DFT results

MS0 predicts that Be_B (site 3 of 5) in rhombohedral Ga3B5N7As [R3m, No. 160] (20% Be) has a DOS within ~0.4 eV of E_F of 0.145 states/eV per atom.
r²SCAN-L gives tetragonal Pd9Au2Ag [P4/mmm, No. 123] a DOS within ~0.4 eV of E_F of 1.208 states/eV per atom.
GGA-PBEsol gives Cr substituting for Mn in MnAl12 [Im-3] (1 in 4) an energy of substitution of 0.4 eV.
GGA-PBEsol predicts that Br_S in WC-type HfS [P-6m2, No. 187] (1 in 18) has an energy of substitution of 3.0 eV.
r²SCAN gives monoclinic AuIn8Bi2 [C2/m, No. 12] a DOS within ~0.4 eV of E_F of 0.379 states/eV per atom.
GGA-PBEsol predicts that the (11-20) face of rhombohedral BaCuZn2 [R-3m, No. 166] (4.3 Å film) has a work function Φ of 3.0 eV.
r²SCAN+D4 predicts that Zn_Cu in tetragonal BaCu2O2 [I41/amd, No. 141] (1 in 12) (remark: doubtful: the moment doesn't fit the electron count, so bands are partly filled on this k-mesh) has a total magnetic moment per cell of 0.779 μB and a highest spin moment of any atom of 0.087 μB.
r²SCAN predicts that the (100) face of orthorhombic Ba2MgAs2 [Cmc21, No. 36] (4.5 Å film) has a calculated smallest valence-to-conduction band gap at the same k-point of 1.325 eV.
HSE gives v_Ba^{0} (site 1 of 2) in rhombohedral Ba2NH [R3m, No. 160] (28-atom cell) a calculated largest energy gap near the Fermi level of 1.215 eV, a calculated ε(lowest unoccupied) − ε(highest occupied) of 0.713 eV, a total magnetic moment per cell of 2 μB and a highest spin moment of any atom of 0.451 μB.
AM05 predicts that LaCo3Ga2 [P6/mmm] has a DOS within ~0.4 eV of E_F of 1.104 states/eV per atom, a spin polarization near E_F of -37.76 % and a highest spin moment of any atom of 0.923 μB.
r²SCAN gives a film with its surfaces parallel to the (110) planes of TiMo2 (about 11 Å thick, with Ta for the outermost Ti) (remark: doubtful) a DOS within ~0.2 eV of E_F of 0.689 states/eV per atom.
rVV10 predicts that v_Sn^{0} (next to 1 C) in monoclinic Sn3Si3CGe5 [Cm, No. 8] (36-atom cell) has a DOS within ~0.4 eV of E_F of 0.200 states/eV per atom.
GAM gives a neutral Cu interstitial in SnAl2O4 [Ama2] (42-atom cell, from the pure elements) (remark: doubtful: it includes the strain energy of another functional's geometry) a defect formation enthalpy ΔH_f of 3.4 eV.
HSE predicts that orthorhombic TiCoSn [Pnma, No. 62] has a calculated E_gap of 0.0 eV.
r²SCAN predicts that Bi_Sb in hexagonal LaPtSb [P63/mmc, No. 194] (1 in 8) has a calculated ε(lowest unoccupied) − ε(highest occupied) of 0.000 eV.
GGA-PBEsol gives a neutral C vacancy in V2W3CN4 [P3m1] (40-atom cell) (remark: doubtful: the average over energy may be far from the value at the Fermi level itself, and can even change the other way) a DOS within ~0.4 eV of E_F of 0.446 states/eV per atom.
r²SCAN gives Ba4CuAgAu8Sb6 [I-42m] a density of 9.819 g/cc, a mean nearest-neighbor separation of 2.916 Å, an a-axis length of 6.803 Å, a c-axis length of 22.12 Å, a mean Ag–neighbor distance (4 nearest neighbors) of 2.837 Å and a mean Cu–neighbor distance (4 nearest neighbors) of 2.648 Å.
LDA predicts that a film with its surfaces parallel to the (110) planes of Cr4Al (about 9 Å thick ({310} on the underlying cubic axes), with Mo for the outermost Cr) has a DOS within ~0.2 eV of E_F of 0.805 states/eV per atom.
GAM gives Ti_Bi^{0} in hexagonal TiBiSe2 [P-6m2, No. 187] (36-atom cell) a DOS within ~0.4 eV of E_F of 0.429 states/eV per atom, a spin polarization near E_F of 43.79 % and a highest spin moment of any atom of 1.285 μB.
r²SCAN+SOC predicts that Ag_Y^{0} in tetragonal Y2PtAg [P4/mmm, No. 123] (32-atom cell, from the pure elements) (remark: doubtful: it includes the strain energy of another functional's geometry) has a defect formation enthalpy ΔH_f of 0.9 eV.
HSE predicts that Pb substituting for Hf in HfNb5C3N3 [P3m1] (1 in 4) has an energy of substitution of 8.3 eV.
GGA-PBEsol gives monoclinic Al2In2BN2As3 [Pm, No. 6] a mean atomic volume of 17 A^3/atom.
HSE gives the (110) face of tetragonal Fe4CoGa [P4/mmm, No. 123] (8.1 Å film) a calculated E_gap of 0.0 eV.
SevenNet-l3i5 (machine-learned potential) gives Hf2TiSnTe8 [P2/m] (remark: doubtful: it includes the strain energy of another functional's geometry) a ΔH_f of -0.6 eV/atom.